Within SevenNet-0 (machine-learned potential), Na₄HClBr₂ (#10) (remark: without LO-TO splitting) is found to have a top optical phonon of 598 cm⁻¹.

MoSrF₆ (#12) was studied in LDA, where its net moment equals 0.2 μB per atom.

Within LDA, CdSiN2 (I-42d) (at 20 GPa) (remark: without LO-TO splitting) is found to have a top optical phonon of 1007 cm⁻¹.

Cd₆Te₅Se (#8) (biaxially strained by +0.75% in the (010) plane) was studied in MACE-MPA-0 (machine-learned potential) (remark: without LO-TO splitting), where its top optical phonon equals 158 cm⁻¹.

W₂NbTa₃ (#123) was studied in r²SCAN, where its volume equals 17 Å³ per atom.

Within SOGGA, Mg3ScAg4 (P4/mmm) is found to have a lowest optical phonon at the zone centre (negative if imaginary) of 46.86 cm⁻¹.

Lu₂CS (#194) (cell parameters taken from Sc₂CS) was studied in LDA, where its density of states within about 0.2 eV of the Fermi level equals 0.129 states/eV per atom.

Within HSE06, InAlCd₄Sr₂Si₂ (#5) (at 1.5 GPa) is found to have a calculated band gap of 0.0 eV.